Computed values

With MS0, we obtain for TaNbMo6 in P4/mmm (+2% biaxial strain in the (100) plane) a DOS within ~0.2 eV of E_F of 0.503 states/eV per atom, an E_strained − E_unstrained of 15.04 meV per atom and a ⟨σ_∥⟩ (tension positive) of 7.606 GPa.

With HSE06, we obtain for ordered BaMg0.5Cd1.5Ge2 in C222 ((001) plane strained biaxially by -1%) (remark: doubtful) a DOS within ~0.2 eV of E_F of 0.207 states/eV per atom.

With HISS, we obtain for Bi2GeS in I-42d (in the Tl2GeS lattice) a DOS within ~0.2 eV of E_F of 0.404 states/eV per atom.

Calculations on Zr2InN in P63/mmc (+2% biaxial strain in the (11-20) plane) with PBEsol yield a DOS within ~0.2 eV of E_F of 0.418 states/eV per atom, an E_strained − E_unstrained of 11.54 meV per atom and a ⟨σ_∥⟩ (tension positive) of 5.339 GPa.

With LDA (VWN), we obtain for ordered Zr0.5Ti0.5Te2 in C2/m a DOS within ~0.2 eV of E_F of 0.413 states/eV per atom.

With vdW-DF-cx, we obtain for ScSbS in P4/nmm a DOS within ~0.2 eV of E_F of 0.378 states/eV per atom.

With PBEsol, we obtain for BaLaSi2Ge2 in P-3m1 a DOS within ~0.2 eV of E_F of 0.481 states/eV per atom, a Drude plasma energy ħω_p averaged over directions of 4.720 eV, an in-plane Drude plasma frequency of 5.309 eV, a c-axis unscreened plasma energy of 3.235 eV, a directionally averaged resistivity–mean free path product of 15.07 10⁻¹⁶ Ω m² and a basal-plane resistivity scaling figure of merit (ρ_0λ) of 12.42 10⁻¹⁶ Ω m².

Calculations on SrPtGe3 in I4mm (at 5 GPa) with r2SCAN+rVV10 yield a DOS within ~0.2 eV of E_F of 0.301 states/eV per atom.

With WC, we obtain for TiAu2Zn in I4/mmm (in the TiPd2Zn lattice) a DOS within ~0.2 eV of E_F of 0.672 states/eV per atom and a mean Fermi speed of 3.371 10⁵ m/s.

Calculations on LaRh2AsP in I4mm with HSE06 yield a DOS within ~0.2 eV of E_F of 0.614 states/eV per atom.

With r2SCAN+rVV10, we obtain for Cr2Mn in Cmcm ((010) plane strained biaxially by +1.6%) a DOS within ~0.2 eV of E_F of 1.085 states/eV per atom, an E_strained − E_unstrained of 8.479 meV per atom and a ⟨σ_∥⟩ (tension positive) of 7.497 GPa.

Calculations on Ag2Pt5Cu in I4/mmm with rMS-RPBEl (remark: doubtful: the k-mesh, or the interpolation on it, may be too coarse) yield a DOS within ~0.2 eV of E_F of 0.746 states/eV per atom.

Calculations on RuPd2NiGe2 in P-4m2 (uniaxially strained by +1.5% along [001]) with HSE06 yield a DOS within ~0.2 eV of E_F of 0.461 states/eV per atom.

Calculations on Nb2Pt3 in Immm with AM05 yield a DOS within ~0.2 eV of E_F of 0.574 states/eV per atom.

With BEEF-vdW, we obtain for Ni2AuAg in Fm-3m a DOS within ~0.2 eV of E_F of 1.488 states/eV per atom, a mean Fermi speed of 1.753 10⁵ m/s, a near-E_F spin polarization of -60.92 %, a Hill shear modulus of 33.41 GPa, a Young's modulus (Voigt–Reuss–Hill average) of 92.18 GPa and a single-crystal elastic constant C11 of 136.3 GPa.

With r2SCAN, we obtain for Au2CdPbS2Se2 in Fmm2 a DOS within ~0.2 eV of E_F of 0.352 states/eV per atom.

With PBEsol, we obtain for Zr4Si2CN in P-3m1 ((0001) plane strained biaxially by -0.75%) a DOS within ~0.2 eV of E_F of 0.345 states/eV per atom, an E_strained − E_unstrained of 1.446 meV per atom and a ⟨σ_∥⟩ (tension positive) of -2.063 GPa.

Calculations on CoCuAl2 in P4/mmm (in the TiCuAl2 lattice) with HSE06 yield a DOS within ~0.2 eV of E_F of 0.312 states/eV per atom, a near-E_F spin polarization of -36.66 % and a maximum spin magnetic moment on a single atom of 1.501 μ_B.

With OFR2, we obtain for TaNbMo in Imma a DOS within ~0.2 eV of E_F of 0.459 states/eV per atom.

With r2SCAN+SOC, we obtain for LaAg3Si in I4mm a DOS within ~0.2 eV of E_F of 0.494 states/eV per atom.

With PBEsol, we obtain for IrAgCu3 in Cm (+1.2% biaxial strain in the (001) plane) a DOS within ~0.2 eV of E_F of 0.540 states/eV per atom, an E_strained − E_unstrained of 4.480 meV per atom and a ⟨σ_∥⟩ (tension positive) of 4.351 GPa.

With r2SCAN, we obtain for FeCd2 in Cmcm a DOS within ~0.2 eV of E_F of 0.429 states/eV per atom, a near-E_F spin polarization of -33.06 % and a maximum spin magnetic moment on a single atom of 2.974 μ_B.

With PBEsol, we obtain for TaNbAsP in Pmm2 a DOS within ~0.2 eV of E_F of 0.094 states/eV per atom, a Hill shear modulus of 112.2 GPa, a Young's modulus (Voigt–Reuss–Hill average) of 282.8 GPa, a Poisson's ratio (Hill) of 0.261, a polycrystalline longitudinal elastic wave velocity v_l of 5.984 km s⁻¹ and a speed of sound (shear waves, polycrystal) of 3.404 km s⁻¹.

With HSE06, we obtain for HfTiCN in P-6m2 a DOS within ~0.2 eV of E_F of 0.244 states/eV per atom.